First-principles data

water attack on cluster-modeled SiCN (Si(CH3)(NH2)2-NHSiH3) with Si-N bond rupture in aqueous solution, +3 explicit H2O, pure H2O, associative
functional: r2SCAN-D4/SMD//B3LYP-D4
remark: this method missed its lab check; the change with temperature is unreliable; ωB97M-V's Si-N barriers are far below those from measured etch rates
log10 of the Eyring rate per bond in s⁻¹ (80 °C, in pure water): 1.8
log10 of the Eyring rate per bond in s⁻¹ (160 °C, in pure water): 2.2

the aqueous cleavage of the Si-P bond of SiH2(OH)-PH2 (a cluster model of phosphorus-doped silicon) by HF, 3 further explicit waters, etchant at 1 mol/L, associative path
functional: r2SCAN-D4/SMD//B3LYP-D4
remark: this method missed its lab check; the change with temperature is unreliable
log10 of the Eyring rate per bond in s⁻¹ (80 °C, 1 mol/L of etchant): 4.4

HF-facilitated splitting of the Si–N linkage of Si(OH)3-NH2 (a molecular model of silicon nitride) by water in aqueous media, 1 M etchant, 3 more waters treated explicitly, associative channel
functional: DLPNO-CCSD(T)/CBS//B3LYP-D4 plus ωB97M-V/SMD solvation
remark: this method missed its lab check; the change with temperature is unreliable; another path, with a much lower barrier, may be taken instead; ωB97M-V's Si-N barriers are far below those from measured etch rates
log10 of the Eyring rate per bond in s⁻¹ (80 °C, 1 mol/L of etchant): 8.1

aqueous cleavage of the Si-N bond of Si(NH2)2F-NHSiH3 (a cluster model of silicon nitride) by water (helped by NH4⁺), 1 M etchant, 3 more waters treated explicitly, associative channel
functional: PBE0-D3(BJ)/SMD//B3LYP-D4
remark: this method missed its lab check; the change with temperature is unreliable; ωB97M-V's Si-N barriers are far below those from measured etch rates
log10 of the Eyring rate per bond in s⁻¹ (80 °C, 1 mol/L of etchant): 5.1

aqueous cleavage of the Si-Si bond of SiF-Si across the dimer of a nine-atom cage cut from Si(100) and capped with H (a cluster model of silicon) by HF, 1 M etchant, 3 more waters treated explicitly, associative channel
functional: r2SCAN-D4/SMD//B3LYP-D4
remark: this method missed its lab check; the change with temperature is unreliable
log10 of the Eyring rate per bond in s⁻¹ (80 °C, 1 mol/L of etchant): 1.1

aqueous-phase oxidation of Ge(SiH3)(OH)2-SiH3 (a cluster representing SiGe) at the Ge-Si bond by the HO2⁻ ion, microsolvated by 4 additional H2O, c(etchant) = 1 mol/L, oxidation in multiple steps
functional: LC-ωPBE-D3(BJ)/SMD//B3LYP-D4
remark: this method missed its lab check; the change with temperature is unreliable; ωB97M-V's barriers for Ge and SiGe are far above those from measured etch rates
log10 of the Eyring rate per bond in s⁻¹ (80 °C, 1 mol/L of etchant): 4.5

Si–O scission by OH⁻(aq) in the SiF3-OGe(OH)3 cluster representing the oxide of SiGe, 1 M etchant, 3 more waters treated explicitly, associative channel
functional: r2SCAN-D4/SMD//B3LYP-D4
remark: this method missed its lab check; the change with temperature is unreliable
log10 of the Eyring rate per bond in s⁻¹ (80 °C, 1 mol/L of etchant): 3.3

aqueous cleavage of the Si-Si bond of SiH(OH)-SiH2 in the ring SiH(OH)(SiH2)4 (a cluster model of amorphous silicon) by OH⁻, 3 additional explicit water molecules, 1 M etchant, direct pathway without adduct formation
functional: LC-ωPBE-D3(BJ)/SMD//B3LYP-D4
remark: this method missed its lab check; the change with temperature is unreliable; a lower path may exist
log10 of the Eyring rate per bond in s⁻¹ (80 °C, 1 mol/L of etchant): 1.1